| Formula | Symmetry | Case | Theory | Remark | Result |
|---|---|---|---|---|---|
| amorphous InGaZnO_x (In/Ga/Zn molar ratio 3/2/1) | - | In atom (bonded to 6 O at 2.07 to 2.51 Å), defect-free, melt-quenched sample 4 | r2SCAN with semicore states | such values missed their lab check, which had only other elements; a learned potential made the glass | C_Q (e²qQ/h) of ¹¹⁵In -347 MHz |
| reaction Sc(MeCp)* → Sc* + (MeCp)* on Sc/Si-terminated ScSi(010) (axes c < a < b) | - | - | RPBE//rev-vdW-DF2 | the saddle has no imaginary mode on a rigid slab; DFT didn't follow the whole path | E_TS − E_IS, with the adsorbed reactant as initial state 1.39 eV |
| TiN(100) (clean surface) | - | C atom (in C9H21O3Ti; bonded to H, O and 2 C; one of 3 alike) of the adsorbed product of the step Ti(OiPr)4 → Ti(OiPr)3* + OiPr*, 0.86 nm⁻² coverage | RPBE ΔSCF on r2SCAN+rVV10 geometries | its lab check passed, but had no case like this; not fully relaxed in its magnetic state; the product may have lower forms; the hole is probably overscreened in this small cell | C 1s core-level binding energy relative to E_F (calibrated against one experimental peak) 287.65 eV |
| amorphous InGaZnO_x (In/Ga/Zn molar ratio 3/1/2) | - | O atom (of a hydroxyl; neighbours In at 2.08 Å (which has 6 O), In at 2.13 Å (6 O), Zn at 2.15 Å (5 O); H at 1.005 Å; 1.01 Å from the defect) at interstitial H (charge +1; as a hydroxyl; nearest metals In at 2.5 Å, Ga at 2.5 Å, In at 2.6 Å, In at 2.7 Å and Zn at 2.8 Å) | HSE06 ΔSCF on r2SCAN geometries | a learned potential made the glass; without the cell's charged background, about 0.2 eV higher per unit of positive charge | XPS chemical shift ΔE_b of the O 1s level relative to its mean in the defect-free film 1.19 eV |
| TiO₂:Y,Mo (rutile, 2 Y_Ti + 1 Mo_Ti in 16 f.u.) | - | lowest in energy of the configurations sampled, zero-stress P1 structure, undistorted rutile axes a ≤ b, monodomain at 0 K with strain held fixed | LDA | the same calculation in r2SCAN+rVV10 missed its lab check; the rutile cell is partly reconstructed; the rutile cell can't hold a distortion that may lower it; seems to include a switch that may be irreversible; the cell is polar, so this may be a frozen ferroelectric's response; undoped rutile TiO2 comes out much too soft | dielectric constant along c between fields of ±1 MV/cm 253; ΔP_c at 1 MV/cm (E ∥ c, stiffer sense) 15.25 μC/cm²; U_stored (1 MV/cm, E ∥ c, stiffer polarity) 6.97 J/cm³; field-induced polarization at 1 MV/cm along c (softer field polarity) 29.41 μC/cm²; stored energy density at 1 MV/cm along c (softer field polarity) 11.21 J/cm³ |
| C | Fd-3m | Mg on C's site next to Sn on C's site, charge +2, spin 1, about C3v symmetry, nucleus: C with 4 C at 1.53 to 1.55 Å, 2.37 Å from the atom with the most spin, mean of 3 alike | r2SCAN on HSE06 geometries | probably depends on the cell's size | spin density integrated over the atom's Voronoi cell 0.022 electrons |
| α-cristobalite SiO₂(101) with 4.9 Q³ silanols/nm² | - | Mo atom (in C6H18MoN3; bonded to 3 N, and to O of the surface) of the adsorbed product of the step O-H* + Mo(NMe2)4 → O-Mo(NMe2)3* + HNMe2, 0.61 nm⁻² coverage | r2SCAN ΔSCF on r2SCAN+rVV10 geometries | not checked against measurements; the product may have lower forms; less sure for a transition metal in a compound | core-level Mo 3d5/2 binding-energy shift (relative to Mo bonded to 4 N in gaseous Mo(NMe2)4) 1.09 eV; initial-state part of the Mo 3d5/2 shift (relative to Mo bonded to 4 N in gaseous Mo(NMe2)4) 1.58 eV; final-state (screening) part of the Mo 3d5/2 shift (relative to Mo bonded to 4 N in gaseous Mo(NMe2)4) -0.49 eV |
| the gas-phase dissociation AlMe2(NEt2) → AlMe2 + NEt2 | - | - | CCSD(T)//ωB97X-D3(BJ) | not checked against measurements | dissociation energy at 0 K 4.12 eV |
| hydrogen-terminated silicon (100)-(2×1) with one hydrogen atom at each end of every dimer | - | band of the Mo-N stretch of N bonded to two C and Mo (mixed with the skeletal bend at Mo bonded to three N and Si; symmetric N-C stretch of CH3 bonded to N; one mode per cell) at the reacting site after the step Si-H* + Mo(NtBu)2(NMe2)2 → Si-Mo(NtBu)2(NMe2)* + HNMe2, supercell cross-section 1.2 nm² | PBEsol | the product may have lower forms | bond length averaged over the stretching bonds 1.945 Å |
| gaseous SbCl3(OMe2)⁺ | - | doublet, cation of: trichloro(dimethyl ether)antimony | ωB97X-D3(BJ) | - | charge on the Sb atom from Hirshfeld population analysis (HPA) 0.65 e; lowest Hirshfeld partial charge on any Cl atom -0.02 e; most positive stockholder (Hirshfeld) charge of any Cl atom -0.01 e; Hirshfeld partial charge on the dimethyl ether ligand 0.38 e; net Hirshfeld spin population at the Sb site 0.39; lowest Hirshfeld spin population among the chlorine atoms 0.08 |
| vapor-phase ligand metathesis of Ta(C₂H₅)(CH₃)₃Cl with Zn(C₂H₅)₂ giving Ta(C₂H₅)₂(CH₃)₃ and Zn(C₂H₅)Cl | - | - | PBE0-D3(BJ)//ωB97X-D3(BJ) | not checked against measurements; the saddle lies below the separated products | ΔH‡(298 K) relative to separated reactants on the singlet surface 22.5 kJ/mol |
| uncovered (111) face of aluminum | - | band of the Al-C stretch of C bonded to Al and O (one mode per cell) at the reacting site after the step Mo(CO)6 → Mo(CO)5* + CO*, supercell cross-section 1.1 nm² | PBEsol | not checked against measurements; the product may have lower forms | per-cell infrared absorption intensity for light polarized normal to the surface 0.1 km/mol |
| Al₃Sc | Pm3̄m | Nb replacing Al at the coherent twin interface with (111) twin plane, reflection twin boundary, value at this site minus that at its bulk site | PBEsol on rescaled r2SCAN geometries (VASP) | not checked against measurements; the reference site may not be converged | E_site at d = 0.0 Å from the fault center (neighbors: 8 Al, 4 Sc) -0.033 eV; E_site at d = 2.3 Å from the fault center (neighbors: 8 Al, 4 Sc) -0.063 eV |
| rutile SnO₂ | P4₂/mnm | Pt dopant on a Sn site (Pt_{Sn}) | DD-RSH-CAM | - | nearest-neighbour Pt–O distance, charge state +1 1.92 Å; Pt dopant offset from the lattice site at q = +1 0.01 Å; nearest-neighbour Pt–O distance, charge state 0 2.01 Å; Pt dopant offset from the lattice site at q = 0 0.00 Å |
| NiAl | Pm3̄m | Iᵢ diffusion, I on an Al site with the Al atom pushed out at rest, highest saddle for 3D diffusion, I coordinated by 8 Ni and 6 Al, host Al and Ni displaced from lattice sites | r2SCAN | - | Bader charge on I -0.45 e; I Bader volume 20.1 Å³ |
| bulk CuCl2 | C2/m | etch reaction CuCl2(s) + 2 PEt3(g) → CuCl2(PEt3)2(g) | r2SCAN+rVV10 | - | overall reaction energy per removed atom -1.24 eV |